DFT results

## PtS₇TeV₃ in R3m, No. 160
SevenNet-0 (machine-learned potential) results
Voigt–Reuss–Hill shear modulus: 16.10 GPa
Young's modulus (Voigt–Reuss–Hill average): 42.76 GPa
C11: 53.23 GPa
C12: 28.45 GPa
C13: 33.04 GPa
C33: 90.41 GPa

## C₅Nb₂Ti₃ in C2/m, No. 12
SevenNet-l3i5 (machine-learned potential) results
Voigt–Reuss–Hill shear modulus: 174.3 GPa
Young's modulus (Voigt–Reuss–Hill average): 430.4 GPa
νH: 0.234
polycrystalline longitudinal sound velocity: 9.133 km s⁻¹
vt (polycrystal): 5.378 km s⁻¹
Debye temperature from elastic wave velocities: 804.5 K

## Ga₂InP₂Sb in Imm2, No. 44
PBEsol results
Voigt–Reuss–Hill shear modulus: 33.83 GPa
Young's modulus (Voigt–Reuss–Hill average): 86.46 GPa
νH: 0.278
hardness (Vickers, empirical estimate): 5.109 GPa
polycrystalline longitudinal sound velocity: 4.705 km s⁻¹
vt (polycrystal): 2.610 km s⁻¹

## AgAu₂In₆Ni₃Pd₃ in R3, No. 146
PET-OMat-S (machine-learned potential) results
Voigt–Reuss–Hill shear modulus: 28.80 GPa
Young's modulus (Voigt–Reuss–Hill average): 78.83 GPa
highest phonon frequency at q = 0 for the cell used in the calculation: 226.7 cm-1
mixing energy relative to PdNiAuIn₂ and PdNiAgIn₂ in the P3m1 structure: 0.923 meV per atom
νH: 0.369
polycrystalline longitudinal sound velocity: 3.719 km s⁻¹

## In3As2P in Cmc21
GFN1-xTB (tight binding) results
Voigt–Reuss–Hill shear modulus: 17.24 GPa
Young's modulus (Voigt–Reuss–Hill average): 47.04 GPa
highest phonon frequency at q = 0 for the cell used in the calculation: 334.9 cm-1
mixing energy relative to InP and InAs in the P63mc structure: -22.47 meV per atom
νH: 0.364
hardness (Vickers, empirical estimate): 2.603 GPa

## Sc4N2Se3 in C2/m
PBEsol results
Voigt–Reuss–Hill shear modulus: 47.49 GPa
Young's modulus (Voigt–Reuss–Hill average): 120.4 GPa
νH: 0.268
polycrystalline longitudinal sound velocity: 5.810 km s⁻¹
vt (polycrystal): 3.273 km s⁻¹

## Ti6CrMn2Ir3 in Cmmm
PET-OMat-S (machine-learned potential) results
Voigt–Reuss–Hill shear modulus: 93.22 GPa
Young's modulus (Voigt–Reuss–Hill average): 241.8 GPa
highest phonon frequency at q = 0 for the cell used in the calculation: 366.5 cm-1
mixing energy relative to Ti₆CrMn₅ and Ti₆CrIr₅ in the Cmmm structure: -109.6 meV per atom
νH: 0.297
polycrystalline longitudinal sound velocity: 5.689 km s⁻¹

## Al₂Cu₄Ni in R3m, No. 160
MACE-MPA-0 (machine-learned potential) results
Voigt–Reuss–Hill shear modulus: 47.61 GPa
Young's modulus (Voigt–Reuss–Hill average): 126.6 GPa
C11: 190.6 GPa
C12: 86.22 GPa
C13: 79.98 GPa
C33: 248.6 GPa

## Zr6MoAg in C2/m
PET-OMat-S (machine-learned potential) results
Voigt–Reuss–Hill shear modulus: 34.55 GPa
Young's modulus (Voigt–Reuss–Hill average): 93.00 GPa
νH: 0.346
polycrystalline longitudinal sound velocity: 4.472 km s⁻¹
vt (polycrystal): 2.170 km s⁻¹
Debye temperature from elastic wave velocities: 262.1 K

## GaLa₂Pd₆ in C2/m, No. 12
MACE-MPA-0 (machine-learned potential) results
Voigt–Reuss–Hill shear modulus: 31.49 GPa
Young's modulus (Voigt–Reuss–Hill average): 85.43 GPa
highest phonon frequency at q = 0 for the cell used in the calculation: 242.5 cm-1
νH: 0.356
polycrystalline longitudinal sound velocity: 3.892 km s⁻¹
vt (polycrystal): 1.839 km s⁻¹

## Ca2Nb4IrPt3 in Amm2
PET-OMAD-S (machine-learned potential) results
remark: doubtful: it relaxed to a cell whose proportions differ from the given one's by over 8%
Voigt–Reuss–Hill shear modulus: 37.11 GPa
Young's modulus (Voigt–Reuss–Hill average): 102.2 GPa
highest phonon frequency at q = 0 for the cell used in the calculation: 267.9 cm-1
mixing energy relative to CaNb₂Ir₂ and CaNb₂Pt₂ in the I4/mmm structure: 24.54 meV per atom
νH: 0.377
polycrystalline longitudinal sound velocity: 4.364 km s⁻¹

## CaI₄Tl₂ in C2/m, No. 12
SevenNet-l3i5 (machine-learned potential) results
Voigt–Reuss–Hill shear modulus: 5.69 GPa
Young's modulus (Voigt–Reuss–Hill average): 15.04 GPa
νH: 0.321
polycrystalline longitudinal sound velocity: 2.030 km s⁻¹
vt (polycrystal): 1.042 km s⁻¹
Debye temperature from elastic wave velocities: 98.96 K

## CdCu₄O₈Zn in F4̄3m, No. 216
SevenNet-l3i5 (machine-learned potential) results
Voigt–Reuss–Hill shear modulus: 24.94 GPa
Young's modulus (Voigt–Reuss–Hill average): 70.65 GPa
highest phonon frequency at q = 0 for the cell used in the calculation: 601.3 cm-1
mixing energy relative to Cu₂ZnO₄ and Cu₂CdO₄ in the Fd3̄m structure: 11.73 meV per atom
νH: 0.416
polycrystalline longitudinal sound velocity: 5.419 km s⁻¹

## YAgCuIn in F-43m
PET-OMat-S (machine-learned potential) results
Voigt–Reuss–Hill shear modulus: 26.83 GPa
Young's modulus (Voigt–Reuss–Hill average): 72.12 GPa
C11: 99.16 GPa
C12: 65.86 GPa
C44: 36.95 GPa
νH: 0.344

## AsGa₅InNP₄ in R3, No. 146
PET-OMAD-S (machine-learned potential) results
Voigt–Reuss–Hill shear modulus: 44.40 GPa
Young's modulus (Voigt–Reuss–Hill average): 112.8 GPa
C11: 143.7 GPa
C12: 56.86 GPa
C13: 40.61 GPa
C33: 173.6 GPa

## Ca₃HfN₆Sn₂ in C2/m, No. 12
SevenNet-0 (machine-learned potential) results
Voigt–Reuss–Hill shear modulus: 64.76 GPa
Young's modulus (Voigt–Reuss–Hill average): 166.9 GPa
highest phonon frequency at q = 0 for the cell used in the calculation: 530.7 cm-1
mixing energy relative to CaHfN₂ and CaSnN₂ in the R3̄m structure: 14.18 meV per atom
νH: 0.288
polycrystalline longitudinal sound velocity: 5.816 km s⁻¹